We ran HSE06 on Heusler Ag₂DyIn and found that its density of states within about 0.2 eV of the Fermi energy is 1.875 states/eV per atom, its spin polarisation in the vicinity of the Fermi level is -86.40 % and its maximum site-projected spin moment is 4.981 μ_B.